HSE06 ΔSCF on r²SCAN geometries gives the metal atom (of those within 4 Å) whose 1s level changes most at interstitial H (charge +1) in low-density a-InGaZnO4 model with ρ = 5.53 g·cm⁻³ (remark: not checked against measurements; a learned potential made the glass; some sites aren't minima in HSE06; some sites include a lasting rearrangement of the glass) a Zn 2p ΔBE spread (1σ over the 11 selected sites that are Zn) of 0.26 eV.